α-Al2O3 (R-3c), Sb on Al's site, net spin 0 μB at charge 0 and 1 μB at charge -1 | DD-r²SCAN (remark: such values missed their lab check) | vertical emission energy if radiative (electron capture at charge 0): 0.07 eV | vertical photoionization energy (electron release from charge -1): 4.20 eV | vertical emission energy if radiative (hole capture at charge -1): 5.95 eV | vertical photoionization energy (hole release from charge 0): 10.08 eV
copper dialuminide (CuAl2) (I4/mcm), (211)-oriented surface, outer planes as cut: Cu/Al/Al/Al at depths of 0.0/0.2/0.5/0.7 Å, axes: 6.0 × 6.0 × 4.9 Å | optB88-vdW//rev-vdW-DF2 (remark: not checked against measurements) | work function: 4.33 eV
H-covered Si(001)-2×1, band of the Si-H stretch of SiH bonded to three Si (one mode per cell) at the reacting site after the step BH3(g) + H* → BH2* + H2(g) (at a surface Ge atom next to Si), 2.4 nm² cell | PBEsol (remark: the product may have lower forms) | mean length of the stretching bonds: 1.501 Å
gas-phase dissociation AlH(SMe) → AlH + SMe | PBE0-D3(BJ)//ωB97X-D3(BJ) (remark: not checked against measurements) | bond dissociation energy at 0 K: 2.51 eV